Simulation summary

formula & system & method & remark & log k (base 10, k in s⁻¹) for the surface reaction from the adsorbed state at 400 °C \\
\hline
OH-covered m-HfO2(-111) (terminal hydroxyls: 2.3 nm⁻², bridging hydroxyls: 2.3 nm⁻²) & reaction O-H* + MoO2Cl2 → O-MoO2Cl* + HCl at a full inhibitor layer of (dimethylamino)trimethylsilane (bound by SiMe3(NMe2) + H* → SiC3H9* + C2H7N; 3.1 per nm²), 1.31 nm² cell, gas at 10 Pa & transition-state theory on ωB97M-V//r2SCAN+rVV10 & not checked against measurements; from a constrained structure, not a true saddle; the products lie above the transition state; with estimated vibrations & 2.3 \\